DFT results

| Crystal | Space group | Case | Method | Remark | Result |
|---|---|---|---|---|---|
| In4LaCa | Imm2 | -1% strain applied along the [100] axis | PET-MAD-S 1.6 (machine-learned potential) | - | energy relative to the unstrained cell 0.676 meV/atom; uniaxial stress, positive in tension -0.796 GPa |
| In2Ti6ON | Fm-3m | - | HSE06 | - | net magnetic moment 0.60 μB/atom |
| BAl3P3Sb | P3m1 | - | PBEsol | - | density of states within about 0.2 eV of the Fermi level 0.163 states/eV per atom; shear modulus (Hill average) 29.43 GPa; Young's modulus (Hill average) 78.54 GPa; elastic constant C11 103.1 GPa; elastic constant C12 64.87 GPa; elastic constant C13 48.92 GPa |
| Heusler Fe2TiSi | - | - | PBEsol | - | volume 11.1 Å³/atom |
| InNbTi2 | Fm-3m | - | PET-OMat-S (machine-learned potential) | - | volume 18.2 Å³/atom |
| Rh2BaAs | R-3m | - | MACE-MPA-0 (machine-learned potential) | - | bulk modulus 77 GPa |
| GaAl4N5 | I4/m | +1.5% uniaxial strain along [001] | r²SCAN | - | volume 8.5 Å³/atom |
| Ag2SiS3 | P21/c | - | r²SCAN | - | static dielectric constant 10.4 |
| HgCdZnAsI3 | Pm | - | PBEsol | - | mean electron effective mass 0.12 m_e |
| In2Al2AsSb3 | P-4m2 | - | PBEsol+D3(BJ) | doubtful: it includes the strain energy of another functional's geometry | formation energy -0.03 eV/atom |
| HfZrSe2Te2 | C2/m | -2.4% biaxial strain in the (100) plane, other dimensions held | rVV10 | - | density of states within about 0.2 eV of the Fermi level 0.207 states/eV per atom; energy relative to the unstrained cell 10.93 meV/atom; mean in-plane stress, positive in tension -2.618 GPa |
| Ni4ReSc | F-43m | - | PBEsol+DMFT | - | largest lasting moment of a d shell in the paramagnet 0.153 μB; largest instantaneous moment of a d shell 1.054 μB; mass enhancement of the quasiparticles 1.348 |